Q: What does HSE06 give for AcTaO4 (P21/c)?
A: The ΔEf is -3.3 eV/atom.

Q: What does r²SCAN+rVV10 give for Ba2La5MgGa12 (R-3m)?
A: The ΔEf is -0.7 eV/atom.

Task: estimate the r²SCAN+rVV10 result for NaZn3AlSe5 (P2_12_12_1).
Answer: ΔEf -0.9 eV/atom

Q: What does PBEsol give for Ca2Y3Ge3 (P6_3/mcm)?
A: The ΔEf is -0.8 eV/atom.